Simulation summary

At the SevenNet-0 (machine-learned potential) level, AuPdNiTa in F222, #22 (remark: doubtful: it relaxed to a cell whose proportions differ from the given one's by over 8%) shows an elastic Debye temperature θ_D of 224.8 K.

At the GGA-PBEsol level, Mg2Ge2PAs3 in C2, #5 shows an elastic Debye temperature θ_D of 299.1 K.

At the r²SCAN level, Co2Mn5 in C2/c, #15 shows an elastic Debye temperature θ_D of 643.0 K.

According to PET-OMat-S (machine-learned potential), PdAu3Al4 in Cc has an elastic Debye temperature θ_D of 261.6 K.

At the GGA-PBEsol level, VInSe2 in P-6m2, #187 shows an elastic Debye temperature θ_D of 243.8 K.

At the GGA-PBEsol level, ScAlO3 in P21/m shows an elastic Debye temperature θ_D of 677.9 K.

According to GGA-PBEsol, Zn2SeTe in I-42d, #122 has an elastic Debye temperature θ_D of 246.4 K.

According to GGA-PBEsol, Ba4SSe3 in R-3m has an elastic Debye temperature θ_D of 221.9 K.